DFT results

Task: estimate the ωB97X-D3(BJ) result for the encounter complex of Ru(CO)3 and H2O en route to the oxidative-addition product RuH(OH)(CO)3 in the gas phase (spin-zero state).
Answer: entropy at 298 K and 1 bar relative to the separated reactants -139.1 J/(mol K) and total Hirshfeld charge on the first reactant's atoms -0.21 e

Task: estimate the ωB97X-D3(BJ) result for the reactant complex of the gas-phase ligand exchange Ir(EtCp)(cod) + Al(CH3)3 → Ir(CH3)(cod) + Al(EtCp)(CH3)2 (singlet; cod: 1,5-cyclooctadiene).
Answer: entropy at 298 K and 1 bar relative to the separated reactants -184.4 J/(mol K), C-Al distance (additional bond between the two reactants) 2.62 Å, C-Al Mayer bond order (additional bond between the two reactants) 0.17 and total Hirshfeld charge on the first reactant's atoms 0.19 e

Task: estimate the ωB97X-D3(BJ) result for the product complex of the gas-phase reaction Ru(dmpd)2 + Si(NH2)4 → Ru(NHSi(NH2)3)(dmpd) + Hdmpd (singlet; second reactant: a molecular model of an amino group; surface modeled: silicon nitride; Hdmpd: 2,4-dimethyl-1,3-pentadiene, dmpd: 2,4-dimethylpentadienyl).
Answer: entropy at 298 K and 1 bar relative to the separated reactants -171.8 J/(mol K) and total Hirshfeld charge on the first reactant's atoms 0.29 e

Task: estimate the ωB97X-D3(BJ) result for an intermediate of the gas-phase ligand exchange RuCl2(CO)3 + AlH3 → RuHCl(CO)3 + AlH2Cl (singlet, with both the old and the new bonds).
Answer: entropy at 298 K and 1 bar relative to the separated reactants -156.1 J/(mol K), Ru-Al distance (additional bond between the two reactants) 2.75 Å, Ru-Al Mayer bond order (additional bond between the two reactants) 0.26 and total Hirshfeld charge on the first reactant's atoms 0.07 e

Task: estimate the ωB97X-D3(BJ) result for the product complex of the gas-phase reaction Zr(N(CH3)2)4 + Si(NH2)4 → Zr(NHSi(NH2)3)(N(CH3)2)3 + HN(CH3)2 (singlet; second reactant: a molecular model of an amino group; surface modeled: silicon nitride).
Answer: entropy at 298 K and 1 bar relative to the separated reactants -203.7 J/(mol K), Zr-N distance (additional bond between the two reactants) 2.46 Å, Zr-N Mayer bond order (additional bond between the two reactants) 0.39 and total Hirshfeld charge on the first reactant's atoms 0.01 e

Task: estimate the ωB97X-D3(BJ) result for the reactant complex of the gas-phase reaction HfCpCl3 + Si(NH2)4 → Hf(NHSi(NH2)3)CpCl2 + HCl (singlet; second reactant: a molecular model of an amino group; surface modeled: silicon nitride).
Answer: entropy at 298 K and 1 bar relative to the separated reactants -204.8 J/(mol K), Hf-N distance (additional bond between the two reactants) 2.37 Å, Hf-N Mayer bond order (additional bond between the two reactants) 0.48 and total Hirshfeld charge on the first reactant's atoms -0.35 e

Q: What does ωB97X-D3(BJ) give for the pre-reactive complex for gas-phase ligand exchange between TaF5 and SiH2I2 to form TaF4I and SiH2FI (spin-zero state)?
A: The entropy at 298 K and 1 bar relative to the separated reactants is -154.0 J/(mol K) and the total Hirshfeld charge on the first reactant's atoms is -0.24 e.

Task: estimate the ωB97X-D3(BJ) result for an intermediate in the gas-phase ligand metathesis RuCl4 + BH3 → RuHCl3 + BH2Cl (2S+1 = 1, both reactant-side and product-side bonds present) (remark: a ground state's spin is unsure).
Answer: entropy at 298 K and 1 bar relative to the separated reactants -144.0 J/(mol K)